Crystal & Space group & Case & Method & Result \\
\hline
tetragonal germanium dioxide & - & ε_biax = -1% in the (001) plane & PBE & electron effective mass m* 0.21 m0 \\
ZrSSe & P3m1 & - & r2SCAN+rVV10 & Voigt–Reuss–Hill shear modulus 24.49 GPa; isotropic Young's modulus in the Voigt–Reuss–Hill (VRH) scheme 59.84 GPa; c11 130.6 GPa; c12 26.67 GPa; c13 8.81 GPa \\
HgSr & Pm3̄m & - & MS2 & near-Fermi-level density of states (DOS, window half-width ≈ 0.2 eV) 0.661 states/eV per atom; mean Fermi speed 6.441 10⁵ m/s \\
NbTaS₅ & Amm2 & - & PBEsol & density 4.322 g cm⁻³; average nearest-neighbor distance 2.371 Å; length of lattice vector a 4.723 Å; cell parameter along the b axis 4.859 Å; lattice parameter c 14.54 Å; mean first-shell distance ⟨R⟩ for the S site 2.406 Å \\
ordered Sn₀.₂Ge₀.₁Si₀.₇ & Imm2 & shear strain of +4.5% between the [001] and [100] directions & r²SCAN & E_strain 9.163 meV atom⁻¹; stress in shear 2.851 GPa \\
IrCoNiSi6 & P3m1 & - & PBEsol & V/N 13.6 Å^3/atom \\
SnSiO4 & Cmmm & +6.75% shear strain between [001] and [010] & rev-vdW-DF2 & electron effective mass m* 0.24 m0 \\
Co2BiNO6 & Cmcm & - & PBE+U & length of lattice vector a 7.871 Å; cell parameter along the b axis 11.72 Å; lattice parameter c 5.190 Å \\